Simulation summary

| formula | space group | system | functional | remark | result |
|---|---|---|---|---|---|
| C<sub>10</sub>H<sub>6</sub>As<sub>4</sub>Te<sub>4</sub> | Fmmm | - | SCAN+rVV10 | doubtful | mean electron mass 0.67 electron masses |
| Hf<sub>2</sub>Mo<sub>3</sub> | R-3m | - | LDA | - | volume 16.7 Å³ per atom |
| C6H12N2O8 | P-1 | - | rVV10 | doubtful | mean electron mass 5.51 electron masses |
| Pd3Cu2AgIn2 | R3m | on the lattice of Pd3Au2AgIn2 | HISS | - | theoretical band gap 0.00 eV |